First-principles data

formula, space group, functional, formation energy [eV per atom]
trigonal YTlSnI₆, P312, r²SCAN+SOC, -1.20